Simulation summary

r2SCAN+rVV10 predicts that the etch step (*CH2)(*O)2SiF + H2O(g) → (*O)2SiF(OH) + *CH3 (H2O breaking the Si-C back bond; CH2 in place of one of the site's O neighbours) on OH-terminated α-cristobalite SiO2(101) (4.9 single silanols/nm²) (1.63 nm² supercell) has a new Si–O bond length in the product of 1.61 Å and a new C–H bond length in the product of 1.08 Å.